Computed values

Formula, Space group, Case, Functional, Remark, Result
ThAu2Al2, P4/nmm, +0.75% (110) biaxial strain, PET-OMat-S (machine-learned potential), -, lowest optical phonon at the zone centre (negative if imaginary) 54.90 cm⁻¹
ordered HgS0.25Se0.25Te0.5, P3m1, -, B3LYP, "doubtful: the k-mesh, or the interpolation on it, may be too coarse", theoretical band gap 0.43 eV
HfZrO4, P-4m2, -1.5% uniaxial strain along [001], GGA-PBE, -, "energy relative to the unstrained cell 2.334 meV/atom; uniaxial stress, positive in tension -4.254 GPa"
TaSbBr, -, nanosheet, GGA-PBE, -, density of states within about 0.2 eV of the Fermi level 0.599 states/eV per atom